Computed values

With a collision-limit estimate on PBE0-D3(BJ), we obtain for the gas-phase reaction NbEtCl4 → NbCl4 + Et (remark: not checked against measurements) a log10 of an upper bound on the high-pressure rate constant in s⁻¹ at 200 °C of 3.5, a log10 of an upper bound on the high-pressure rate constant in s⁻¹ at 300 °C of 6.3 and a log10 of an upper bound on the high-pressure rate constant in s⁻¹ at 400 °C of 8.2.

Calculations on inward migration of F at the CoSi2(111) surface with Si termination (2 F adatoms per cell (4.0 per nm²), the least tightly bound one going from its lowest-energy absorbed state up to 2.58 Å deep to the lowest-energy one 2.58–5.16 Å deep, the rest staying on the surface) with BEEF-vdW on rescaled rev-vdW-DF2 geometries (remark: not checked against measurements; the thin clean slab is slightly more stable with its upper planes slid; metastable, as a structure with a displaced host atom lies lower; a whole plane shifted sideways, so it may depend on the slab's size; a lower minimum on the outer side makes the barrier from there higher; the saddle leads to a state with a displaced host atom) yield a zero-point-exclusive overall barrier height of 0.59 eV.

Calculations on the transition state for the gas-phase silylation reaction Co(CH2CHCH2)(CO)3 + SiH2Cl2 → Co(SiHCl2)(CO)3 + CH3CHCH2 (singlet-state reaction) with ωB97X-D3(BJ) yield a H···C separation in the nascent bond of 1.60 Å and a Mayer bond order (MBO) of the H–C bond being formed of 0.27.

Calculations on a C atom (in C2H5O3Zn; bonded to 2 H, C and Zn) of the adsorbed product of the step O-ZnEt* + O3 → O-Zn(CH2CH2-OOOH)* (earlier: ZnEt2 binds at O-H and loses Et as C2H6) on hydroxylated wurtzite ZnO(0001) (5.6 bridging OH/nm²) (adsorbate coverage of 0.92 per nm²) with r2SCAN+rVV10 (remark: the slab has an unscreened polarization field; the product may have lower forms) yield a r(C-H) of 1.09 Å, a C-C bond distance of 1.51 Å, a r(C-Zn) of 1.96 Å and a height z (z = 0 at the top heavy atom of the adsorbate-free surface) of 3.0 Å.

With HSE06 on r2SCAN geometries, we obtain for an O atom (bonded to 2 In and 2 Zn; 3.40 Å from the defect) at interstitial H (charge -1; as H on metal; nearest metals Zn at 1.6 Å, In at 2.1 Å, In at 2.3 Å, Zn at 2.6 Å and Zn at 3.1 Å) in amorphous In-Zn mixed oxide with a molar In-to-Zn ratio of 1:1 (remark: such values missed their lab check; a learned potential made the glass; usually not the lowest form at this charge; includes a lasting rearrangement of the glass) a NQCC C_Q for ¹⁷O of -1.84 MHz.

With ωB97X-D3(BJ), we obtain for gaseous LuI2 (name: lutetium diiodide) a zero-point energy EZP of 0.025 eV.

With HSE06 (relaxed in HSE06), we obtain for an interstitial O2 molecule in amorphous In-Ga-Zn oxide (In:Ga:Zn = 3:1:1) (at a site beside a void where it rests at charge 0 as a triplet O2 molecule, with O bonded to In at 2.59 Å, and O bonded to no metal) (remark: a learned potential made the glass; not checked against measurements, and a related check on crystals missed; one site in one model; includes a lasting rearrangement of the glass) a transition level ε(0/2-) measured down from the CBM of 0.38 eV, a transition level ε(0/-) measured down from the CBM of 0.58 eV and a transition level ε(-/2-) measured down from the CBM of 0.19 eV.

With scalar-relativistic CCSD(T), we obtain for an isolated neutral Si–Tl atom pair (lowest state identified, atoms colliding head-on, vs. initial relative kinetic energy) (remark: not checked against measurements) a distance of closest approach at 300 eV of 0.833 Å and a distance of closest approach at 1000 eV of 0.587 Å.

Calculations on β-Si3N4(0001) with 6.0 NH2 and 6.0 NH per nm², after adsorbing 1.3 HCl per nm² (1.50 nm² cell) with rev-vdW-DF2//r2SCAN+rVV10 yield a vacuum level shift relative to the unmodified surface, referenced to the electrostatic potential deep in the slab of 1.67 eV.

Calculations on an F atom (bonded to C; F-C 1.36 Å; one of 4 alike) of intact adsorbed hexafluorobutadiene on bare Cu(111) slab (adsorbate coverage of 1.14 per nm²) with r2SCAN ΔSCF on r2SCAN+rVV10 geometries (remark: its lab check passed, but had no case like this) yield a F 1s BE (vs. EF, one-point calibration to experiment) of 685.80 eV.

Calculations on an In atom (bonded to 6 O; 2.57 Å from the defect) at interstitial H (charge -1; as a hydroxyl; nearest metals Zn at 2.2 Å, In at 2.6 Å, Zn at 2.9 Å, In at 3.1 Å and In at 3.1 Å) in amorphous In-Zn oxide (In:Zn = 2:1) with DFT-r2SCAN (remark: such values missed their lab check, which had only other elements; a learned potential made the glass; the structure isn't a minimum in HSE06; it may ionize in a larger cell; metals trap two of the electrons, and in HSE06 such forms are almost never as stable as charge +1; includes a lasting rearrangement of the glass; the sign means little, as η is near 1) yield a nuclear quadrupole interaction constant C_Q(¹¹⁵In) of 153 MHz and a quadrupolar asymmetry parameter ηQ of 0.99.

With ωB97M-V//ωB97X-D3(BJ), we obtain for the gas-phase dissociative ionization e⁻ + V(O)Me → VMe⁺ + O + 2 e⁻ (remark: not checked against measurements; unsure, as CCSD(T) disagrees; a structure keeps a stray imaginary mode) a thermodynamic threshold energy at 0 K of 12.91 eV.

Calculations on an isolated neutral C–Tc atom pair (unrestricted formalism, lowest electronic state obtained) with scalar-relativistic r2SCAN yield a difference between the numbers of majority- and minority-spin electrons at 1 Å of 1, a difference between the numbers of majority- and minority-spin electrons at 1.1 Å of 1, a difference between the numbers of majority- and minority-spin electrons at 1.3 Å of 3 and a difference between the numbers of majority- and minority-spin electrons at 1.4 Å of 3.

With a collision-limit estimate on ωB97M-V//PBE0-D3(BJ), we obtain for the gas-phase reaction Mg(thd)2 → Mg(thd) + thd (thd: 2,2,6,6-tetramethyl-3,5-heptanedionato) (remark: not checked against measurements) a log10 of an upper bound on the high-pressure rate constant in s⁻¹ at 200 °C of -37.8, a log10 of an upper bound on the high-pressure rate constant in s⁻¹ at 300 °C of -27.3 and a log10 of an upper bound on the high-pressure rate constant in s⁻¹ at 400 °C of -19.9.

With r2SCAN on r2SCAN+rVV10 geometries, we obtain for a Si atom (in C2H6FSi; bonded to F and 2 C, and to Ru of the surface) of reacted SiMe3F (split into C2H6FSi (on Ru) and CH3 (on Ru)) on bare Ru(0001) slab (adsorbate coverage of 0.99 per nm²) (remark: other products may be lower) a Bader effective charge of silicon in the ground state of 2.25 e, a q_Bader(Si) with the core hole (hole charge included) of 1.51 e and an adsorbate's uptake of Bader electrons in response to core ionisation (overstates the charge transfer) of 0.98.

With rev-vdW-DF2 on r2SCAN+rVV10 geometries, we obtain for single Ta atom on freestanding 1T-TiS2 monolayer with one S vacancy in the top S layer (remark: the same calculation in r2SCAN+rVV10 missed its lab check; the atom pulls one of the sheet's from its place) an E_ads at the most favorable site, referenced to the isolated atom, positive for binding of 7.00 eV, an energy at the top of the pass-through barrier, relative to the atom far from the sheet of -5.38 eV, an energy relative to an adatom on the pristine sheet at its deepest site of -0.27 eV and an ETS for penetration vs. adatom on the pristine sheet of 1.36 eV.

Calculations on gaseous SbOCl (name: chlorooxoantimony) with ωB97M-V//ωB97X-D3(BJ) yield a ΔE_relax (cation, neutral geometry → cation geometry) of -0.36 eV and an anion relaxation energy (E_relaxed − E_neutral geometry) of -0.21 eV.

Calculations on the V_O-C_O associate in bixbyite In2O3 [Ia-3] (charge state 0) with DFT-r2SCAN yield a Bader charge of one In atom 1.8 Å from the defect center (lower value of the 2 types at that distance) of 1.52 e, a partial charge q from Bader analysis of one In atom 1.8 Å away from the defect center, the higher in signed value of 2 types there of 1.62 e, an atoms-in-molecules (AIM) charge of one oxygen atom 2.8 Å from the defect's center of -1.28 e, an atoms-in-molecules (AIM) charge of one oxygen atom 2.9 Å from the defect's center of -1.29 e, an atoms-in-molecules (AIM) charge of one indium atom 3.0 Å from the defect's center of 1.76 e and an atoms-in-molecules (AIM) charge of one indium atom 3.1 Å from the defect's center of 1.75 e.

With DFT-r2SCAN, we obtain for t-phase ZrO2 (P42/nmc) with 3.12% Mg (cation-site basis) and 1.56% compensating O vacancies (O-site basis) (0 GPa, Zr31MgO63 quasirandom supercell, single configuration) (remark: not checked against measurements) a direction-averaged optical permittivity of 5.00.

With r2SCAN-D4/SMD//B3LYP-D4 with no outer waters, we obtain for the aqueous conversion of [La(C2H3O2)(H2O)8]²⁺ (tricapped trigonal prismatic, singlet, ligand bound by 1 carboxyl O) to [La(C2H3O2)(H2O)7]²⁺ (dodecahedral, singlet, ligand bound by 1 carboxyl O) (balanced by liquid water; ligand, in any protonation state: acetate) (remark: not checked against measurements) a standard Gibbs free energy change at 25 °C of 7.6 kJ/mol.

With r2SCAN+rVV10, we obtain for the reaction O-H* + Zr(NEtMe)4 → O-Zr(NEtMe)3* + HNEtMe (first ligand exchange) on α-cristobalite SiO2(101) with single silanols (one OH per surface Si) at 4.9 per nm² (surface cell area 1.63 nm²) (remark: not checked against measurements) a reaction energy at the most stable site found, from separated reactants to separated products of -2.07 eV.

Calculations on the reaction MoO2(acac)2(g) + 7/4 BH3(g) → Mo(s) + 7/4 BH2OC(CH3)(CHC(CH3)(O))(g) + 5/4 CO2(g) + 7/4 H2(g) (acac: acetylacetonate) with optB88-vdW//rev-vdW-DF2 (remark: this method missed its lab check, putting depositions too far uphill) yield an electronic reaction energy ΔEr of -1.21 eV, a ΔG at 200 °C with each gas at 1 bar of -2.48 eV, a ΔG at 300 °C with each gas at 1 bar of -2.72 eV and a ΔG at 400 °C with each gas at 1 bar of -2.95 eV.

With DFT-PBEsol, we obtain for the point defect Ge_Sb in zinc-blende GaSb [F-43m] (charge state -1) (remark: the host's gap nearly or wholly closes in this functional) an isotropic on-site force constant of Ge of 9.9 eV/Å².

Calculations on F on O's site in amorphous In-Ga-Zn oxide (In:Ga:Zn = 2:3:1) (at an O site originally bonded to Ga at 1.85 Å, Ga at 2.02 Å, In at 2.09 Å) with HSE06 (relaxed in HSE06) (remark: a learned potential made the glass; not checked against measurements; one site in one model) yield a transition level ε(+/-) measured down from the CBM of -1.22 eV.

With rev-vdW-DF2//PBE0-D3(BJ), we obtain for the gas-phase reaction Al(CH3CH(CH3)O)(C2H5)2 → Al(C2H5)2 + CH3CH(CH3)O (remark: not checked against measurements) a 298 K enthalpy of reaction of 464.0 kJ/mol.

Calculations on Al/Ta co-substituted Pca2₁ HfO2 (Al on 3.12% of cation sites, Ta on 3.12% of cation sites) (stress-free, single Hf30AlTaO64 special quasirandom structure, collective polarization reversal through the nonpolar tetragonal intermediate) with DFT (LDA) (remark: the same calculation in r2SCAN+rVV10 missed its lab check; the tetragonal structure is distorted; real films switch at far lower fields) yield an ideal coercive field from the steepest point of the switching energy profile, forward of 19.9 MV/cm and an intrinsic Ec from the steepest slope of the path (backward) of 19.5 MV/cm.

With DD-PBE0 on r2SCAN geometries, we obtain for an extra Na atom in porous organosilicate glass (SiCOH) with two methyl groups to three Si (charge +1, mean over cells) (remark: not checked against measurements; the glass is a bond-switching model; a saddle is unconfirmed) a barrier to diffuse 10 Å from its lowest-energy site of 0.64 eV.

Calculations on the (201)[010] symmetric tilt grain boundary in θ-CuAl2 with DFT-r2SCAN yield a radius of the largest sphere that contains no nucleus of 2.10 Å.

With harmonic transition-state theory on RPBE//rev-vdW-DF2, we obtain for the reaction Mo((CH3)3CNH2)((CH3)3CN)N* → Mo((CH3)3CN)N* + (CH3)3CNH2* on Mo/N-terminated β-Mo2N(001) (remark: the program warned about an electronic state) a log10 of the reverse rate constant in s⁻¹ at 300 °C, per site at unit coverages of 6.7.

With DFT-r2SCAN, we obtain for HfO2 [P21/c] (baddeleyite structure, axes a < b < c, β = 100°, in compression along [010], other stresses relaxed) a lowest phonon frequency at 8% compressive strain (small-supercell wavevectors, translational modes excluded, negative if imaginary) of 2.59 THz and a lowest phonon frequency at 9% compressive strain (small-supercell wavevectors, translational modes excluded, negative if imaginary) of 2.53 THz.

Calculations on the point defect Ga_Zr in ordered Hf0.5Zr0.5O2 [P-1] (alloy with ordered site occupancies) with r2SCAN with HSE06 band edges + a polaron self-interaction correction (remark: a charge may not be stable; such peaks were too low in GaN; this method missed its lab check on levels) yield a luminescence peak if a centre of charge 0 captures an electron radiatively of 3.10 eV.

With r2SCAN + transition-state theory with r2SCAN vibrations, we obtain for ZrAl [Cmcm] (0.2 at.% excess Al) (remark: this method missed its lab check on diffusion in compounds; a lower path may exist) a local Arrhenius slope −kB ∂ln D/∂(1/T) at 300 °C for net-transport, non-tracer D of Zr along c of 3.74 eV, a log10 D_Zr (cm²/s) at 100 °C, ∥ c, net transport, not tracer of -53.7, a log10 D_Zr (cm²/s) at 300 °C, ∥ c, net transport, not tracer of -36.4, a log10 D_Zr (cm²/s) at 400 °C, ∥ c, net transport, not tracer of -31.4, an Arrhenius pre-exponential term for net Zr transport diffusivity along [001], not tracer diffusivity of 0.0003 cm²/s and an activation volume of the non-tracer, net-transport diffusivity of Zr in the [001] direction of 0.94 atomic volumes.